amorphous SiO2 surface with 4.1 OH groups per square nanometer, reaction O-H* + O-GeBr3* → (O)2GeBr2* + HBr (later ligand exchange; following O-H* + GeBr4 → O-GeBr3* + HBr; the grafted Ge is bonded to one O of the surface), 1.45 nm² supercell
functional: HSE06-D3(BJ)//r²SCAN+rVV10
remark: not checked against measurements; one patch of a glass that a learned potential made
ΔE_rxn (to separated products): 1.08 eV
reaction energy to the bound products, pre-desorption: 0.80 eV
energy required to desorb the gaseous product: 0.28 eV

surface reaction Ta(CH3O)5* → Ta(CH3O)4* + CH3O* on the N termination of ε-phase TaN(10-11)
functional: r²SCAN+rVV10//rev-vdW-DF2
remark: this method puts whole depositions too far uphill
surface reaction energy ΔE, each adsorbate in its own cell: -1.41 eV

elementary step Si3H8* → SiH3SiH2* + SiH3* over the Si termination of NbSi2(10-12) in the presence of preadsorbed bromine (6.5 atoms/nm²), surface cell area 1.53 nm²
functional: RPBE//rev-vdW-DF2
remark: not checked against measurements; the surface itself rearranges; an adsorbed state may be short-lived; the layer rearranges into a higher form than its reference, and a lower one may exist
surface reaction energy ΔE, each adsorbate in its own cell: 0.64 eV

bare monoclinic ZrO2(-111), etch step *OH + *OH → *O + H2O(g) (H2O forming from OH and a neighbouring OH; once the site has reacted with 2 HCl), 1.33 nm² cell
functional: RPBE//r²SCAN+rVV10
remark: not checked against measurements; the initial surface may have a lower form
net reaction energy after product desorption: 1.89 eV
E_rxn to the adsorbed product state: 0.74 eV